{"compound": "Ni2IO6", "space_group": "Pnnm", "method": "r2SCAN+U", "formation enthalpy [eV atom⁻¹]": -0.72}
{"compound": "Ba4InO8Ta", "space_group": "Cmmm, No. 65", "method": "HSE06", "computed direct gap Eg^dir [eV]": 5.02, "density [g/cc]": 7.00, "energy relative to competing phases [meV atom⁻¹]": -35}
{"compound": "Ca3Ga2N4", "space_group": "C2/c, No. 15", "system": "(101)-oriented surface", "method": "r2SCAN", "ionization potential (IP) [eV]": 3.31}
{"compound": "Sr3CaO4", "space_group": "Imm2", "system": "temperature: 300, mass of: Sr, mass: 24.3", "method": "Boltzmann equation in r2SCAN, with Sr's mass set to 24.3", "relative coherence contribution to the lattice thermal conductivity at 300 K (BTE, r2SCAN, one element's mass changed) [%]": 3.00, "Γ_4ph/Γ_total of heat-carrying phonons at 300 K (r2SCAN, BTE, mass of one element changed) [%]": 9.0, "phonon mean free path at 50% cumulative lattice thermal conductivity at 300 K (BTE, r2SCAN, one element's mass changed) [nm]": 53.3, "κph,a (300 K, r2SCAN BTE, modified mass for one atomic species) [W m⁻¹ K⁻¹]": 15.81, "κl,b (300 K, BTE, r2SCAN, mass substitution on one element) [W m⁻¹ K⁻¹]": 25.00, "κph ∥ c (300 K, phonon BTE, DFT-r2SCAN, modified mass for one element) [W m⁻¹ K⁻¹]": 14.61}
{"compound": "3R-molybdenum(IV) telluride", "space_group": "R3m, No. 160", "system": "temperature: 900, bands: hse06, carriers: holes, doping: 19", "method": "perturbation theory (r2SCAN)", "ε∞ (AMSET input)": 15.5}
{"compound": "C3Ho2Mn2", "space_group": "C2/m, No. 12", "method": "r2SCAN", "remark": "4f moments left out", "magnetic moment per atom [μB per atom]": 0.00}
{"compound": "CN3Ti4", "space_group": "Cmmm, No. 65", "method": "r2SCAN", "shear elastic modulus [GPa]": 207, "Young's modulus E [GPa]": 500}
{"compound": "Ni2Mn3O8", "space_group": "R-3m", "system": "temperature: 300", "method": "Boltzmann equation in r2SCAN+U", "average phonon linewidth-to-frequency ratio at 300 K from the Boltzmann transport equation with r2SCAN+U [%]": 0.97, "wave-like tunneling fraction of the lattice thermal conductivity at 300 K from the Boltzmann transport equation with r2SCAN+U [%]": 1.96}
{"compound": "Ag2CdSiTe4", "space_group": "I-42m, No. 121", "method": "DD-RSH-CAM with spin-orbit coupling", "computed excess of the smallest direct bandgap over the fundamental bandgap at the DD-RSH-CAM level [eV]": 0.00}
{"compound": "LiGdMo2O8", "space_group": "P2/c", "method": "r2SCAN+U, with HSE06's ε∞", "highest optical phonon frequency for q → 0 including the nonanalytic term [cm⁻¹]": 944, "largest principal refractive index": 2.06}
{"compound": "Co4Ti3Zn", "space_group": "R-3m, No. 166", "system": "(01-15)-oriented surface", "method": "r2SCAN", "surface energy σ [J m⁻²]": 2.59}
{"compound": "ordered K0.5Li0.5PO3", "space_group": "C2/c, No. 15", "system": "(001)-oriented surface", "method": "r2SCAN", "ionization potential (IP) [eV]": 6.15}
{"compound": "CoLaN3", "space_group": "C2/m, No. 12", "method": "strained cells' stresses (r2SCAN)", "P-wave modulus (AMSET input) [GPa]": 111}
{"compound": "CuGaTe4Zn2", "space_group": "I-42m, No. 121", "method": "r2SCAN with independent particles and HSE06's gap, where absorption reaches 1 per μm", "remark": "by direct transitions alone, 0.12 eV above the indirect gap", "absorption onset (α = 1 μm⁻¹) [eV]": 1.99}
{"compound": "KPb4S5", "space_group": "I4/m", "system": "(310) surface", "method": "r2SCAN+rVV10", "surface energy σ [J m⁻²]": 0.34}
{"compound": "CuRhZr", "space_group": "P4/nmm, No. 129", "system": "(112)-oriented surface", "method": "r2SCAN", "E_vac − EF [eV]": 3.92}